First-principles data

compound, space group, case, theory, remark, result
W3Se2Te4, P3m1, -, M05-2X, -, calculated lowest direct band-gap energy E_dir 2.421 eV
GeSiO4, Cmmm, -, GLLB-SC, -, calculated lowest direct band-gap energy E_dir 5.515 eV
HSbS2, C2/m, "+2.4% biaxial strain in (010), no Poisson relaxation", HSE06+D3(BJ), -, calculated lowest direct band-gap energy E_dir 2.200 eV; elastic strain energy 3.502 meV per atom; mean in-plane stress σ∥ (positive = tensile) 1.057 GPa
magnesium aluminum oxide spinel, -, -0.8% axial strain in the [110] direction, PBEsol, -, calculated lowest direct band-gap energy E_dir 5.233 eV
CsSrH2F, P4/mmm, -, PBEsol, -, calculated lowest direct band-gap energy E_dir 2.454 eV
ZnBi2TiO6, R3, -, r2SCAN+D3(BJ)-ATM, -, calculated lowest direct band-gap energy E_dir 3.211 eV
Ba2MgV2O8, R-3m, -, r2SCAN, -, calculated lowest direct band-gap energy E_dir 4.206 eV
Sn2Si2Ge, R3m, "-2.4% [0001] uniaxial strain, lateral dimensions fixed", LAK, doubtful: the gap is so narrow that the bands may be crossed or inverted, calculated lowest direct band-gap energy E_dir 0.046 eV